DFT results

r²SCAN run on La2Pd3Ga4Sn (space group P-4m2) finished: number of electrons in occupied 4s states per Ga atom = 1.1, normalized first moment of the occupied Ga 4s projected density of states about E_F = -6.46 eV, number of electrons in occupied 4p states per Ga atom = 2.1, normalized first moment of the occupied Ga 4p projected density of states about E_F = -2.70 eV, number of electrons in occupied 5s states per Sn atom = 1.2, normalized first moment of the occupied Sn 5s projected density of states about E_F = -8.01 eV
r²SCAN run on Al2AsS4 (space group P4/nnc) finished: calculated smallest direct band-gap energy E_g,dir = 2.54 eV
r²SCAN run on Y₂PdPtGa₄ (space group #38) finished: interband imaginary permittivity ε″ at 3 eV = 13, interband imaginary permittivity ε″ at 5 eV = 10
r²SCAN run on BaMg9In2 (space group I41/amd) finished: interband imaginary permittivity ε″ at 0.5 eV = 80, interband imaginary permittivity ε″ at 0.75 eV = 64, interband imaginary permittivity ε″ at 1 eV = 62, interband imaginary permittivity ε″ at 1.25 eV = 61, interband imaginary permittivity ε″ at 1.5 eV = 44, interband imaginary permittivity ε″ at 2 eV = 24
r²SCAN run on LaNiGe3 (space group Cmmm) finished: principal EFG component V_zz at the La site = -2.59 ×10²¹ V/m², La-site field-gradient asymmetry parameter = 0.13, La quadrupolar coupling magnitude = 12.9 MHz, maximum lanthanum nuclear quadrupole resonance (NQR) frequency = 2.76 MHz, principal EFG component V_zz at the Ni site = -4.61 ×10²¹ V/m², Ni-site field-gradient asymmetry parameter = 0.07
r2SCAN+rVV10 run on ordered In₀.₅Ga₀.₅Cl₂ (space group #62) finished: Bader partial charge averaged over In sites = 0.85 e, Bader partial charge averaged over Ga sites = 1.65 e, Bader partial charge averaged over Cl sites = -0.63 e
r²SCAN run on Ba₂Pt₄SnAs₃ (space group #115) finished: Fermi-level density of states = 0.57 per eV per atom
r²SCAN run on Tb₂Mo₃Si₄ (space group #14) finished: ΔH_f = -0.69 eV per atom
HSE run on LiBrF4 (space group I-4) finished: calculated smallest direct band-gap energy E_g,dir = 5.30 eV, bandgap calculated with spin–orbit coupling (SOC) = 5.17 eV
r2SCAN shifted to the HSE06 gap+SOC run on PbCH₅SBr₃ (space group #6) finished: refractive index n for 589 nm light polarised at 21° to the c axis = 2.31, refractive index n along [010] at λ = 589 nm = 2.48, refractive index at 589 nm in a direction 16° from the a axis = 2.48
r²SCAN run on TiSb₂ (titanium diantimonide) (space group #12) finished: avg. Im ε_inter for λ from 800 to 2500 nm = 26
r²SCAN run on CrPd5Ag2 (space group I4/mmm) finished: ρ × λ (worst axis) = 20.0 ×10⁻¹⁶ Ω m²
r2SCAN+rVV10 run on AuAlTe2 (space group P1) finished: shortest Au–Al bond length = 2.52 angstrom, shortest Al–Te bond length = 2.59 angstrom
r²SCAN run on Y2PdGe2 (space group C2/m) finished: number of electrons in occupied 4p states per Ge atom = 3.0, normalized first moment of the occupied Ge 4p projected density of states about E_F = -2.82 eV
r²SCAN run on ScNi₂Ga₃ (space group #191) finished: interband imaginary permittivity ε″ at 0.5 eV = 83, interband imaginary permittivity ε″ at 0.75 eV = 35, interband imaginary permittivity ε″ at 1 eV = 17, interband imaginary permittivity ε″ at 1.25 eV = 10, interband imaginary permittivity ε″ at 1.5 eV = 9.6, interband imaginary permittivity ε″ at 2 eV = 17
r²SCAN run on MgIr₄ZnGa₂ (space group #123) finished: Fermi-level DOS projected onto Ir 5d orbitals (per eV per Ir atom) = 0.28, Fermi-level DOS projected onto Zn 3d orbitals (per eV per Zn atom) = 0.020, Fermi-level DOS projected onto Ga 4s orbitals (per eV per Ga atom) = 0.023, Fermi-level DOS projected onto Ga 4p orbitals (per eV per Ga atom) = 0.13
r2SCAN+rVV10 shifted to the HSE06 gap run on MnZrTe₃ (space group #11) finished: refractive index at 589 nm in a direction 42° from the a axis = 3.89, refractive index n along [010] at λ = 589 nm = 4.33, refractive index n for 589 nm light polarised at 36° to the c axis = 4.49
r²SCAN run on La2Pt2Ag (space group P4/mbm) finished: Fermi-level DOS including spin-orbit effects = 0.67 per eV per atom
r²SCAN run on La₂Au₃Al₆ (space group #189) finished: bulk modulus B_0 = 92 GPa
r2SCAN+rVV10 shifted to the HSE06 gap run on HfSnS₄ (space group #12) finished: static refractive index n(0) = 2.75, clamped-ion dielectric permittivity ε(∞) = 7.57, optical constant n at 589 nm = 3.20, optical anisotropy Δn in the long-wavelength limit = 0.383, birefringence at 589 nm = 0.876, direct absorption edge (α = 1 μm⁻¹) = 1.87 eV
r2SCAN+rVV10 run on KNpSn₂Cl₈ (space group #2) finished: hole effective mass at 22° from the a* axis = 27 m_e, m_h* at 20° from [110] = 34 m_e
r²SCAN run on Ce₂AuP₂O (space group #2) finished: average QTAIM atomic volume of Ce = 19.4 Å^3, average QTAIM atomic volume of Au = 24.1 Å^3, average QTAIM atomic volume of P = 23.3 Å^3, average QTAIM atomic volume of O = 13.4 Å^3
r2SCAN+U run on MgCr₃(SO₄)₃(SeO₄)₃ (space group #1) finished: 300 K effective density of valence-band states N_V = 8.4e+20 per cm³, E(VB) − E(VB−1) in the spin channel of the valence-band maximum = 0.01 eV, ΔE to VB top of opposite spin = 0.62 eV
r²SCAN run on CaPtGa (space group #194) finished: reflectance at a wavelength of 450 nm = 54 %, reflectance at a wavelength of 550 nm = 55 %, reflectance at a wavelength of 633 nm = 54 %, reflectance at a wavelength of 650 nm = 56 %